With r²SCAN+rVV10 with HSE06 band edges, we obtain for Ca on Li's site in Li2HPO3·H2O (space group P21/c) (site 4e at 0.19 0.68 0.61, in equilibrium with the phases into which the crystal would decompose) a formation energy with the Fermi level at midgap of 1.80 eV.